Computed values

r²SCAN run on rubidium cadmium gallium oxide RbCd2GaO4 (I-42m) finished: electric field gradient (EFG) Vzz at gallium nuclei = -1.30 ×10²¹ V/m², electric field gradient asymmetry η at the gallium nucleus = 0.00, Ga quadrupolar coupling constant CQ (absolute value) = 5.39 MHz, highest zero-field quadrupole resonance frequency of the Ga nuclei = 2.70 MHz, electric field gradient (EFG) Vzz at oxygen nuclei = -8.21 ×10²¹ V/m², electric field gradient asymmetry η at the oxygen nucleus = 0.13
r²SCAN run on PTeO5 (Pnma) finished: electric field gradient (EFG) Vzz at phosphorus nuclei = 0.88 ×10²¹ V/m², electric field gradient asymmetry η at the phosphorus nucleus = 0.27, electric field gradient (EFG) Vzz at tellurium nuclei = -18.4 ×10²¹ V/m², electric field gradient asymmetry η at the tellurium nucleus = 0.23
r²SCAN run on Hf-Co-Ru compound Hf2Co3Ru (R-3m) finished: electric field gradient (EFG) Vzz at hafnium nuclei = 2.06 ×10²¹ V/m², electric field gradient asymmetry η at the hafnium nucleus = 0.00, Hf quadrupolar coupling constant CQ (absolute value) = 168 MHz, highest zero-field quadrupole resonance frequency of the Hf nuclei = 36.0 MHz, electric field gradient (EFG) Vzz at ruthenium nuclei = -7.74 ×10²¹ V/m², electric field gradient asymmetry η at the ruthenium nucleus = 0.00
r²SCAN run on Sc-Ru-Rh-Ga compound ScRuRhGa (Pmmm) finished: electric field gradient (EFG) Vzz at scandium nuclei = -1.06 ×10²¹ V/m², electric field gradient asymmetry η at the scandium nucleus = 0.24, Sc quadrupolar coupling constant CQ (absolute value) = 5.64 MHz, highest zero-field quadrupole resonance frequency of the Sc nuclei = 1.20 MHz, electric field gradient (EFG) Vzz at ruthenium nuclei = 3.27 ×10²¹ V/m², electric field gradient asymmetry η at the ruthenium nucleus = 0.73
r²SCAN run on Sr-Ir-Pd-Sn compound Sr2Ir3PdSn4 (P-4m2) finished: electric field gradient (EFG) Vzz at strontium nuclei = 2.05 ×10²¹ V/m², electric field gradient asymmetry η at the strontium nucleus = 0.75, Sr quadrupolar coupling constant CQ (absolute value) = 15.1 MHz, highest zero-field quadrupole resonance frequency of the Sr nuclei = 2.41 MHz, electric field gradient (EFG) Vzz at palladium nuclei = 8.60 ×10²¹ V/m², electric field gradient asymmetry η at the palladium nucleus = 0.00
r2SCAN+U+rVV10 run on cesium cadmium manganese chloride CsCdMnCl6 (C2) finished: electric field gradient (EFG) Vzz at manganese nuclei = -2.82 ×10²¹ V/m², electric field gradient asymmetry η at the manganese nucleus = 0.10, Mn quadrupolar coupling constant CQ (absolute value) = 22.5 MHz, highest zero-field quadrupole resonance frequency of the Mn nuclei = 6.74 MHz
r2SCAN+rVV10 run on Y6Sb2Te3S (C2/m) finished: electric field gradient (EFG) Vzz at antimony nuclei = 2.11 ×10²¹ V/m², electric field gradient asymmetry η at the antimony nucleus = 0.80, Sb quadrupolar coupling constant CQ (absolute value) = 27.7 MHz, highest zero-field quadrupole resonance frequency of the Sb nuclei = 7.57 MHz, electric field gradient (EFG) Vzz at sulfur nuclei = -1.79 ×10²¹ V/m², electric field gradient asymmetry η at the sulfur nucleus = 0.52
r²SCAN run on UO2(HSO4)2 (P2_1/c) finished: electric field gradient (EFG) Vzz at uranium nuclei = 97.0 ×10²¹ V/m², electric field gradient asymmetry η at the uranium nucleus = 0.09
r2SCAN+rVV10 run on Li2HgSI2 (Cmc2_1) finished: electric field gradient (EFG) Vzz at lithium nuclei = -0.044 ×10²¹ V/m², electric field gradient asymmetry η at the lithium nucleus = 0.60, Li quadrupolar coupling constant CQ (absolute value) = 0.042 MHz, highest zero-field quadrupole resonance frequency of the Li nuclei = 0.022 MHz, electric field gradient (EFG) Vzz at sulfur nuclei = -14.7 ×10²¹ V/m², electric field gradient asymmetry η at the sulfur nucleus = 0.41
r²SCAN run on calcium indate (Pnma) finished: electric field gradient (EFG) Vzz at calcium nuclei = 0.97 ×10²¹ V/m², electric field gradient asymmetry η at the calcium nucleus = 0.47, Ca quadrupolar coupling constant CQ (absolute value) = 0.961 MHz, highest zero-field quadrupole resonance frequency of the Ca nuclei = 0.201 MHz
r2SCAN+rVV10 run on RuS3Cl8 (P-1) finished: electric field gradient (EFG) Vzz at ruthenium nuclei = -5.97 ×10²¹ V/m², electric field gradient asymmetry η at the ruthenium nucleus = 0.15, Ru quadrupolar coupling constant CQ (absolute value) = 66.4 MHz, highest zero-field quadrupole resonance frequency of the Ru nuclei = 19.8 MHz
r2SCAN+rVV10 run on CsGaAsH (P3m1) finished: electric field gradient (EFG) Vzz at hydrogen nuclei = 0.90 ×10²¹ V/m², electric field gradient asymmetry η at the hydrogen nucleus = 0.00, H quadrupolar coupling constant CQ (absolute value) = 0.062 MHz, highest zero-field quadrupole resonance frequency of the H nuclei = 0.047 MHz
r2SCAN+rVV10 run on strontium terbium selenide SrTb2Se4 (Pnma) finished: electric field gradient (EFG) Vzz at strontium nuclei = 0.45 ×10²¹ V/m², electric field gradient asymmetry η at the strontium nucleus = 0.66, Sr quadrupolar coupling constant CQ (absolute value) = 3.34 MHz, highest zero-field quadrupole resonance frequency of the Sr nuclei = 0.537 MHz
r²SCAN run on potassium uranium vanadium oxide K6U5V2O23 (P2_1/c) finished: electric field gradient (EFG) Vzz at vanadium nuclei = 5.44 ×10²¹ V/m², electric field gradient asymmetry η at the vanadium nucleus = 0.07, V quadrupolar coupling constant CQ (absolute value) = 6.84 MHz, highest zero-field quadrupole resonance frequency of the V nuclei = 1.47 MHz
r²SCAN run on C14 HfFe2 finished: electric field gradient (EFG) Vzz at hafnium nuclei = -0.26 ×10²¹ V/m², electric field gradient asymmetry η at the hafnium nucleus = 0.00, Hf quadrupolar coupling constant CQ (absolute value) = 20.9 MHz, highest zero-field quadrupole resonance frequency of the Hf nuclei = 4.48 MHz
r²SCAN run on IrAsSe (Pbca) finished: electric field gradient (EFG) Vzz at arsenic nuclei = 24.6 ×10²¹ V/m², electric field gradient asymmetry η at the arsenic nucleus = 0.07, As quadrupolar coupling constant CQ (absolute value) = 185 MHz, highest zero-field quadrupole resonance frequency of the As nuclei = 92.6 MHz, electric field gradient (EFG) Vzz at selenium nuclei = 10.5 ×10²¹ V/m², electric field gradient asymmetry η at the selenium nucleus = 0.33